cubic Sc3YO6 (Ia-3) was studied in r2SCAN (remark: without LO-TO splitting), where its highest zone-center phonon frequency equals 652 cm-1.

Within r2SCAN, hexagonal AlPtHf (P-62c) is found to have a formation energy of -1.1 eV/atom.

orthorhombic CuYSrS3 (Cmcm) was studied in HSE06, where its electronic permittivity equals 5.59, its refractive index equals 2.37, its birefringence equals 0.150, its reflectance below the gap equals 0.165 and its electronic polarisability equals 18.9 Å³ per formula unit.

Within r2SCAN and r2SCAN+rVV10, monoclinic ZnCa2SbP (P2_1/m) is found to have a static dielectric constant of 16.

rhombohedral Al2CO (aluminium monoxycarbide) (R-3m) (evaluated at temperature T = 600 K) was studied in r2SCAN, where its frequency below which heat is carried (50%) equals 193 cm-1 and its frequency below which heat is carried (90%) equals 417 cm-1.

orthorhombic AuSr2N (Cmcm) was studied in r2SCAN (remark: without LO-TO splitting), where its highest zone-center phonon frequency equals 409 cm-1.

fluorite-type cobalt disilicide (Fm-3m) was studied in r2SCAN, where its vibrational free energy (50 K) equals 54 meV/atom, its vibrational free energy (100 K) equals 53 meV/atom, its vibrational free energy (200 K) equals 45 meV/atom, its vibrational free energy (298 K) equals 29 meV/atom, its vibrational free energy (600 K) equals -61 meV/atom and its vibrational free energy (1000 K) equals -238 meV/atom.

Within r2SCAN+U, double perovskite CoSr2TeO6 (evaluated at temperature T = 300 K) is found to have a frequency below which heat is carried in 100 nm grains (50%) of 70 cm-1 and a frequency below which heat is carried in 100 nm grains (90%) of 452 cm-1.

triclinic CaZnFeAs2O10 (P-1) was studied in HSE06, where its electronic permittivity equals 3.49, its refractive index equals 1.87, its birefringence equals 0.198, its reflectance below the gap equals 0.092 and its electronic polarisability equals 19.9 Å³ per formula unit.

tetragonal Bi2YO4Br (P4/mmm) was studied in r2SCAN, where its rms displacement at 298 K (Br, c) equals 0.129 Å and its rms displacement at 298 K (Br, perpendicular to c) equals 0.117 Å.

TaO2 (I41/a) (at 300 K) was studied in r2SCAN, where its lattice thermal conductivity equals 8.9 W/(m K), its isotopically pure lattice thermal conductivity equals 8.9 W/(m K), its lattice thermal conductivity in 100 nm grains equals 5.7 W/(m K), its lattice thermal diffusivity equals 3.3 mm²/s, its isochoric heat capacity equals 2.72 MJ/(m³ K) and its heat capacity weighted anharmonic linewidth percent of frequency equals 1.7.

Ac2O2Se (P-3m1) (at 300 K) was studied in r2SCAN, where its lattice thermal conductivity (a) equals 11 W/(m K), its lattice thermal conductivity (b) equals 11 W/(m K) and its lattice thermal conductivity (c) equals 7.4 W/(m K).

Sr2CaTe3 (Immm) was studied in r2SCAN and r2SCAN+rVV10, where its highest polar longitudinal frequency equals 198 cm-1.

Within HSE06 with spin–orbit coupling, electrons in RbGeBr3 (Pna21) is found to have a Seebeck coefficient at 300 K (doping 1e+18 per cm³) of -434 μV/K, a Seebeck coefficient at 300 K (doping 1e+19 per cm³) of -248 μV/K, a Seebeck coefficient at 300 K (doping 1e+20 per cm³) of -120 μV/K and a Seebeck coefficient at 300 K (doping 1e+21 per cm³) of -59 μV/K.

La3InO6 (Cmc21) was studied in r2SCAN, where its mean phonon frequency (La) equals 139 cm-1, its mean phonon frequency (In) equals 164 cm-1 and its mean phonon frequency (O) equals 355 cm-1.

Within HSE06 with spin–orbit coupling, Ba2GeTe2Se2 (P21/m) is found to have a undoped conductivity over relaxation time (900 K) of 0.00099 ×10¹⁸ per Ω m s.